Simulation summary

Q: What does r2SCAN+rVV10 give for a shorted capacitor of polar (Pca21) ZrO2 (001) on Ti-ended TiN(111) and under Mo(110) (8 cation planes thick, rock-salt TiN and bcc Mo strained to fit the film, abrupt single-domain model, polarization counted from cubic fluorite, polarized away from the top interface, at the interface that the polarization points toward) (remark: not checked against measurements; the film reconstructed here)?
A: The areal density of contacts between oxygen in the film and titanium in the electrode is 22.5 per nm², the closest O(film)···Ti(electrode) contact is 2.01 Å, the avg. contact length, film O to electrode Ti is 2.15 Å, the areal density of contacts between zirconium in the film and titanium in the electrode is 23.8 per nm², the closest Zr(film)···Ti(electrode) contact is 2.75 Å and the avg. contact length, film Zr to electrode Ti is 3.25 Å.

Task: estimate the r2SCAN+rVV10 result for a hexagonal wurtzite Al₀.₆₇Sc₀.₃₃N(0001) slab between the Ti-terminated (111) surfaces of two TiN electrodes shorted together (8 cation planes thick, ordered alloy with zigzag chains of the rarer cation, rock-salt TiN strained to fit the film, single domain, with 1/3 O added for each outermost cation at its top interface, polarized toward the top interface, at the interface that the polarization points toward) (remark: not checked against measurements; the electrode is strained by up to 5.6%).
Answer: areal density of contacts between oxygen in the film and titanium in the electrode 10.9 per nm², closest O(film)···Ti(electrode) contact 2.01 Å, avg. contact length, film O to electrode Ti 2.02 Å, areal density of contacts between scandium in the film and titanium in the electrode 10.9 per nm², closest Sc(film)···Ti(electrode) contact 3.01 Å and avg. contact length, film Sc to electrode Ti 3.64 Å